At the HSE level, NbNiGe (I4/mmm) shows a near-Fermi-level density of states (DOS, window half-width ≈ 0.2 eV) of 0.519 states/eV per atom.
At the HSE level, the ScAl2 (11-20) surface (P6/mmm, No. 191) (6.7-Å-thick slab) shows a near-Fermi-level density of states (DOS, window half-width ≈ 0.2 eV) of 0.512 states/eV per atom.
At the GGA-PBEsol level, the (110) surface of PtCuAl (F-43m) (6.1 Å film) shows a near-Fermi-level density of states (DOS, window half-width ≈ 0.2 eV) of 0.315 states/eV per atom.
At the WC level, the In2Sn5 (1 0 0) surface (Immm, No. 71) (5.0-Å-thick slab) (remark: doubtful) shows a near-Fermi-level density of states (DOS, window half-width ≈ 0.2 eV) of 0.644 states/eV per atom.
At the HSE level, the YSc2N (11-20) surface (R-3m, No. 166) (6.5-Å-thick slab) shows a near-Fermi-level density of states (DOS, window half-width ≈ 0.2 eV) of 0.803 states/eV per atom.
According to optB86b-vdW, a sheet of HfSTe (P3m1) (1 layer) has a near-Fermi-level density of states (DOS, window half-width ≈ 0.2 eV) of 0.219 states/eV per atom.
According to LDA+SOC, the Co3Ni (1 1 1) surface (Pm-3m, No. 221) (6.0-Å-thick slab) (remark: doubtful) has a near-Fermi-level density of states (DOS, window half-width ≈ 0.2 eV) of 1.348 states/eV per atom.
According to HSE, VRu3Ge2 (P4/mmm, No. 123) has a near-Fermi-level density of states (DOS, window half-width ≈ 0.2 eV) of 0.116 states/eV per atom, a spin polarization around the Fermi energy of 15.67 % and a largest atomic spin magnetic moment of 1.226 Bohr magnetons.
At the SOGGA level, a (001) film of Co5Ni2 (about 11 Å thick ({210} on the underlying cubic axes)) shows a near-Fermi-level density of states (DOS, window half-width ≈ 0.2 eV) of 1.057 states/eV per atom, a spin polarization around the Fermi energy of -71.01 % and a largest atomic spin magnetic moment of 1.966 Bohr magnetons.
According to HSEsol, the Y3NiGa3Si2 (10-10) surface (P-62m, No. 189) (11.8-Å-thick slab) has a near-Fermi-level density of states (DOS, window half-width ≈ 0.2 eV) of 0.226 states/eV per atom.
At the HSE level, InBi3Te4 (I4/mmm, No. 139) shows a near-Fermi-level density of states (DOS, window half-width ≈ 0.2 eV) of 0.465 states/eV per atom.
According to GGA-PBEsol, the diindium selenide (0001) surface (P63/mmc, No. 194) (16.9-Å-thick slab) has a near-Fermi-level density of states (DOS, window half-width ≈ 0.2 eV) of 0.325 states/eV per atom.
According to HSEsol, the TiTaCu (1 0 0) surface (P4/nmm, No. 129) (4.8-Å-thick slab) has a near-Fermi-level density of states (DOS, window half-width ≈ 0.2 eV) of 0.648 states/eV per atom.
According to HSE12, Mg2Pd4Sn3 (C2/m, No. 12) has a near-Fermi-level density of states (DOS, window half-width ≈ 0.2 eV) of 0.279 states/eV per atom.
At the GGA-PBEsol level, BaIrGa2 (P63/mmc, No. 194) shows a near-Fermi-level density of states (DOS, window half-width ≈ 0.2 eV) of 0.807 states/eV per atom, a G_Hill of 27.77 GPa, a Young's modulus (Voigt–Reuss–Hill average) of 73.94 GPa, an elastic stiffness c11 of 131.6 GPa, an elastic stiffness c12 of 85.91 GPa and an elastic stiffness c13 of 37.52 GPa.
At the HSE level, the (110) surface of Fe3RhCo2 (P4/mmm) (8.1 Å film) shows a near-Fermi-level density of states (DOS, window half-width ≈ 0.2 eV) of 0.179 states/eV per atom, a spin polarization around the Fermi energy of 2.99 % and a largest atomic spin magnetic moment of 3.452 Bohr magnetons.
According to r2SCAN+rVV10, the (100) surface of RuO2 (C2/m) (13.8 Å film) has a near-Fermi-level density of states (DOS, window half-width ≈ 0.2 eV) of 0.556 states/eV per atom.
At the BEEF-vdW level, the (001) surface of Li2AuSn2 (I41/amd) (19.6 Å film) (remark: doubtful) shows a near-Fermi-level density of states (DOS, window half-width ≈ 0.2 eV) of 0.382 states/eV per atom.
According to GGA-PBEsol, the (10-11) surface of Ni2AuSn4 (R-3m) (3.6 Å film) (remark: doubtful) has a near-Fermi-level density of states (DOS, window half-width ≈ 0.2 eV) of 0.824 states/eV per atom.
At the r²SCAN level, dibarium nitride (R-3m, No. 166) shows a near-Fermi-level density of states (DOS, window half-width ≈ 0.2 eV) of 0.526 states/eV per atom and a ⟨vF⟩ of 3.131 10⁵ m/s.
According to r²SCAN, a (101) surface slab of BaMgAu (approximately 12 Å thick, indexed in the ordered unit cell, with Ge on the outermost Au sites) has a near-Fermi-level density of states (DOS, window half-width ≈ 0.2 eV) of 0.651 states/eV per atom.
At the HSE level, Rh2Cu2Zn3 (R-3m, No. 166) shows a near-Fermi-level density of states (DOS, window half-width ≈ 0.2 eV) of 0.317 states/eV per atom.
According to HSE, the CoCu3In6 (11-20) surface (P3m1, No. 156) (4.5-Å-thick slab) (remark: doubtful) has a near-Fermi-level density of states (DOS, window half-width ≈ 0.2 eV) of 0.373 states/eV per atom.
According to r²SCAN, ZrIn2Ga (I4/mmm, No. 139) has a near-Fermi-level density of states (DOS, window half-width ≈ 0.2 eV) of 0.277 states/eV per atom and a ⟨vF⟩ of 7.928 10⁵ m/s.
According to mBEEF, the Ag3Br2Cl2 (1 1 0) surface (P-1, No. 2) (9.2-Å-thick slab) has a near-Fermi-level density of states (DOS, window half-width ≈ 0.2 eV) of 0.367 states/eV per atom.
At the HISS+SOC level, the h-ScRuSi (10-10) surface (17.8-Å-thick slab) shows a near-Fermi-level density of states (DOS, window half-width ≈ 0.2 eV) of 0.200 states/eV per atom.
At the GGA-PBEsol level, the Sr4RhAg2 (1 1 0) surface (C2/m, No. 12) (4.4-Å-thick slab) shows a near-Fermi-level density of states (DOS, window half-width ≈ 0.2 eV) of 0.590 states/eV per atom.
At the SOGGA level, the Fe4Pd4Ni (0 0 1) surface (I4/mmm, No. 139) (7.2-Å-thick slab) shows a near-Fermi-level density of states (DOS, window half-width ≈ 0.2 eV) of 1.034 states/eV per atom and a largest atomic spin magnetic moment of 3.028 Bohr magnetons.
At the HSE12s level, the Ag3Zn3In (0001) surface (P63/m, No. 176) (9.3-Å-thick slab) (remark: doubtful) shows a near-Fermi-level density of states (DOS, window half-width ≈ 0.2 eV) of 0.329 states/eV per atom.
According to r²SCAN, the Ag4Cu (1 0 0) surface (P4/nmm, No. 129) (8.6-Å-thick slab) has a near-Fermi-level density of states (DOS, window half-width ≈ 0.2 eV) of 0.302 states/eV per atom.
At the HSE level, the Au5Cu4Ge (1 1 0) surface (P4/mmm, No. 123) (8.8-Å-thick slab) (remark: doubtful) shows a near-Fermi-level density of states (DOS, window half-width ≈ 0.2 eV) of 0.284 states/eV per atom.
According to r²SCAN, WTi2O6 (P-31m) has a near-Fermi-level density of states (DOS, window half-width ≈ 0.2 eV) of 0.342 states/eV per atom, a spin polarization around the Fermi energy of 90.70 % and a largest atomic spin magnetic moment of 0.652 Bohr magnetons.